Calculated properties

[r2SCAN] In3GaP3As (Cm): lowest ω_opt(Γ) (< 0 if imaginary) = 51.42 cm⁻¹
[PBEsol] V₂CGa (R3̄m): lowest ω_opt(Γ) (< 0 if imaginary) = 131.2 cm⁻¹, ρab (phonon-limited, 300 K) = 19.90 micro-ohm cm, c-axis electron-phonon resistivity at 300 K = 20.17 micro-ohm cm, electron-phonon coupling constant λ = 0.324, electron mean free path at 300 K = 6.478 nm
[PBEsol] ferric arsenate (I4₁md): lowest ω_opt(Γ) (< 0 if imaginary) = 127.4 cm⁻¹
[PET-OMAD-S (machine-learned potential)] ZnHg₂Be₃S₆ (P3m1): lowest ω_opt(Γ) (< 0 if imaginary) = 23.69 cm⁻¹
[LDA] white tin (tin), -0.8% biaxial strain in the (100) plane: lowest ω_opt(Γ) (< 0 if imaginary) = 47.12 cm⁻¹
[PBEsol] Ga₄InPAs₄ (R3m): lowest ω_opt(Γ) (< 0 if imaginary) = 36.95 cm⁻¹
[r2SCAN] AuRu (P4/nmm): lowest ω_opt(Γ) (< 0 if imaginary) = 59.72 cm⁻¹
[HSE06] ZnPd₃ (Pm3̄m): lowest ω_opt(Γ) (< 0 if imaginary) = 132.1 cm⁻¹
[r2SCAN] Sb4AlNAs4 (I-4), -1% uniaxial strain along [110]: lowest ω_opt(Γ) (< 0 if imaginary) = 58.36 cm⁻¹
[r2SCAN] InGa3As4 (R3m): lowest ω_opt(Γ) (< 0 if imaginary) = 42.67 cm⁻¹, isotropic average of the lattice thermal conductivity tensor at 300 K = 20.47 W/(m·K), lattice thermal conductivity perpendicular to the c axis at 300 K = 22.65 W/(m·K), c-axis κ_lat at 300 K = 16.11 W/(m·K), isotopically pure lattice thermal conductivity κ_pure at 300 K, averaged over x, y and z = 20.75 W/(m·K)
[PBEsol] HfSn₂GeN₄ (Cm), +2% uniaxial strain along [010]: lowest ω_opt(Γ) (< 0 if imaginary) = 76.28 cm⁻¹, ε∞ (isotropic average) = 9.727, directionally averaged long-wavelength refractive index = 3.119
[PBEsol] La3Al4Ge2 (P-62m): lowest ω_opt(Γ) (< 0 if imaginary) = 77.15 cm⁻¹
[r2SCAN] W₂Ti₃ (R3̄m): lowest ω_opt(Γ) (< 0 if imaginary) = 117.4 cm⁻¹
[PBEsol] BiAgBaTe₃ (P2₁/m): lowest ω_opt(Γ) (< 0 if imaginary) = 23.84 cm⁻¹
[r2SCAN] α-Ti (P63/mmc), +1% uniaxial strain along [11-20]: lowest ω_opt(Γ) (< 0 if imaginary) = 146.7 cm⁻¹
[HISS+SOC] ZrCa₆Se₂S₆ (Fm3̄m): lowest ω_opt(Γ) (< 0 if imaginary) = 101.1 cm⁻¹